## CdI2-type PdTe2, Br atom occupying a Te lattice site (BrTe), +0.8% (0001) epitaxial strain, dopant fraction 1/18
GGA-PBEsol results
electronic DOS in a window of about ±0.4 eV centered on the Fermi energy: 0.453 states/eV per atom

## MoWO6 (Pm, No. 6)
rev-vdW-DF2 results
calculated VBM–CBM gap: 1.36 eV